Relaxed structures from a DFT study of the reaction La-O + NH3 → La-NH2 + H-O of one molecule with one La-O bond in amorphous La2Si2O7

They can include metastable forms, forms that only their symmetry keeps from distorting, and reference structures, such as a clean host or a free molecule. Many lattices were held, and may come from another functional. Learned potentials proposed many of the starting structures, and made any amorphous part.

A cell of the film after the reaction (3 H, 20 La, 1 N, 70 O and 20 Si atoms), relaxed in r2SCAN+rVV10:
114
Lattice="11.8269 -0.1896 -0.4347 -0.1991 11.0832 0.3887 -0.4164 0.3654 11.9932" pbc="T T T"
La 11.036 8.606 -0.072
H 9.912 3.73 0.083
O 1.536 4.5 0.198
Si 0.018 5.083 0.299
O 10.783 3.839 0.574
O 3.992 3.673 0.809
O 0.05 6.56 0.887
O 4.843 6.443 1
La 11.352 1.233 1.325
Si 2.506 3.9 1.391
La 7.641 10.158 1.354
O 6.771 3.377 1.63
O 8.62 1.312 1.713
O 9.585 7.768 1.84
O 1.952 2.443 1.88
O 10.225 10.128 1.862
La 4.534 1.605 1.972
O 6.787 7.898 2.063
O 0.954 9.117 2.082
La 8.283 5.94 2.436
H 10.778 6.317 2.354
Si 5.446 7.082 2.404
Si 7.77 2.423 2.508
O 5.645 10.486 2.625
O 2.365 4.92 2.661
H 11.177 4.795 2.8
O 4.262 8.1 2.948
O 3.074 10.532 2.899
Si 9.853 8.928 2.959
O 11.464 2.809 3.137
O 8.835 3.548 3.16
N 10.958 5.726 3.171
O 5.869 5.799 3.276
La 1.395 6.976 3.256
Si 1.509 10.047 3.298
O 0.843 0.242 3.389
Si 4.434 9.686 3.359
O 8.52 9.605 3.626
O 6.791 1.845 3.68
O 4.071 2.58 3.891
Si 10.134 2.937 4.046
O 10.863 8.456 4.122
La 1.947 3.138 4.434
O 9.666 1.464 4.489
O 1.791 8.993 4.506
O 8.402 6.608 4.685
La 5.71 4.002 4.821
O 4.693 9.903 4.931
La 7.015 10.694 5.115
O 10.311 3.862 5.353
La 10.825 10.485 5.515
O 1.367 5.8 5.559
La 10.676 6.136 5.706
O 3.598 4.437 5.857
O 3.641 7.169 6.013
Si 7.566 6.923 6.053
O 6.267 5.962 6.232
Si 2.826 5.814 6.287
O 7.058 8.442 6.408
La 2.978 9.414 6.496
O 8.784 10.841 6.546
O 2.107 2.169 6.582
O 11.511 1.301 6.659
O 7.338 3.401 6.675
La 9.375 2.062 6.929
O 8.698 6.579 7.217
O 1.107 10.641 7.208
Si 1.205 1.074 7.401
O 10.503 9.038 7.394
O 6.404 11.14 7.546
O 5.284 2.349 7.731
Si 5.328 0.668 7.871
O 2.932 5.67 7.943
O 3.697 11.195 7.875
Si 6.594 3.319 8.09
La 5.116 6.954 8.057
O 10.111 4.128 8.18
O -0.07 7.013 8.33
La 8.323 9.566 8.341
La 2.995 3.286 8.417
Si 11.141 8.172 8.586
O 3.216 8.443 8.698
O 9.818 0.399 8.823
O 1.717 1.217 8.945
O 6.238 4.702 8.857
O 7.569 2.401 9.099
Si 11.331 3.933 9.205
O 1.024 4.339 9.221
La 8.653 5.779 9.362
O 6.977 7.731 9.431
O 5.355 0.396 9.503
O 9.895 7.891 9.648
La 1.784 6.73 9.766
O 11.129 2.519 9.985
O 0.492 8.948 10.003
Si 10.432 1.048 10.136
La 2.577 10.285 10.101
O 4.531 2.872 10.29
O 10.982 5.208 10.276
O 4.256 6.4 10.475
Si 5.021 1.405 10.747
Si 7.848 2.385 10.736
Si 6.975 8.051 11.049
O 11.349 0.184 11.124
O 9.096 1.416 11.108
O 8.064 3.914 11.162
O 6.523 1.667 11.448
O 5.444 8.627 11.369
O 7.996 9.273 11.371
O 2.754 8.317 11.524
La 5.563 4.681 11.621
Si 4.176 7.608 11.59
O 4.004 0.647 11.698
O 7.295 6.6 11.728

A cell of the film after the gas was taken out (20 La, 70 O and 20 Si atoms), relaxed in r2SCAN+rVV10:
110
Lattice="11.8269 -0.1896 -0.4347 -0.1991 11.0832 0.3887 -0.4164 0.3654 11.9932" pbc="T T T"
La 11.053 8.57 -0.104
Si 0.072 4.956 0.356
O 11.178 3.616 0.728
O 4.064 3.773 0.919
O 0.002 6.478 0.895
O 4.88 6.498 1.008
La 11.38 1.329 1.257
Si 2.53 4.014 1.381
La 7.712 10.217 1.362
O 6.943 3.54 1.579
O 8.653 1.317 1.75
O 2.006 2.526 1.841
O 10.176 9.916 1.788
La 4.518 1.64 1.958
O 6.897 7.892 2.034
O 0.999 9.075 1.986
O 9.895 7.422 2.056
La 8.243 5.865 2.326
Si 5.519 7.126 2.398
Si 7.828 2.5 2.473
O 5.717 10.539 2.629
O 2.241 5.019 2.652
O 3.129 10.533 2.819
O 4.391 8.154 2.971
Si 9.922 8.776 2.989
O 8.946 3.579 3.137
La 1.019 7.008 3.215
Si 1.574 10.012 3.198
O 0.874 0.176 3.284
O 11.475 2.557 3.297
O 5.935 5.826 3.253
Si 4.495 9.737 3.349
O 6.772 1.959 3.593
O 8.635 9.513 3.687
O 4.067 2.582 3.894
Si 10.129 2.89 4.104
O 11.004 8.367 4.139
La 1.935 3.159 4.387
O 1.877 8.912 4.363
O 9.465 1.518 4.621
O 8.499 6.496 4.729
La 5.68 4.032 4.813
O 4.708 10.015 4.919
La 7.071 10.777 5.077
O 10.394 3.901 5.322
La 10.812 10.462 5.473
O 1.256 5.889 5.551
O 3.507 4.484 5.815
Si 7.556 6.917 6.007
O 3.611 7.18 6.029
La 10.604 6.039 6.08
O 6.24 5.978 6.178
Si 2.736 5.856 6.266
O 7.055 8.455 6.274
La 2.974 9.419 6.429
O 2.042 2.189 6.543
O 8.819 10.776 6.537
O 7.355 3.404 6.634
O 11.466 1.242 6.654
La 9.365 2.009 7.022
O 1.102 10.642 7.129
O 8.585 6.648 7.302
Si 1.183 1.061 7.359
O 10.553 8.949 7.357
O 6.426 11.186 7.5
O 5.261 2.374 7.667
Si 5.329 0.69 7.814
O 3.709 11.193 7.807
O 2.849 5.684 7.927
Si 6.577 3.336 8.033
La 5.077 6.942 8.035
O 10.136 4.343 8.053
La 8.301 9.449 8.254
La 2.957 3.292 8.371
O -0.07 6.971 8.473
Si 11.152 8.18 8.634
O 3.216 8.457 8.673
O 6.188 4.714 8.787
O 9.68 0.238 8.85
O 1.715 1.196 8.893
O 7.537 2.395 9.041
Si 11.276 3.963 9.143
O 0.992 4.311 9.229
O 5.332 0.435 9.454
La 8.604 5.786 9.489
O 6.932 7.748 9.467
O 10.914 2.448 9.61
O 9.884 7.906 9.665
La 1.799 6.7 9.858
O 0.486 8.974 10.046
Si 10.32 1.004 10.088
La 2.604 10.286 10.061
O 4.477 2.889 10.269
O 10.926 5.087 10.34
O 4.269 6.454 10.48
Si 4.987 1.421 10.715
Si 7.787 2.427 10.69
O 7.888 3.971 11.035
O 11.292 0.236 11.097
O 9.037 1.467 11.082
Si 6.959 8.081 11.081
O 6.481 1.689 11.432
O 5.446 8.69 11.397
O 2.761 8.35 11.524
O 8.031 9.236 11.455
La 5.541 4.698 11.585
Si 4.188 7.658 11.605
O 3.975 0.653 11.662
O 7.276 6.615 11.739
O 1.283 5.014 12.087
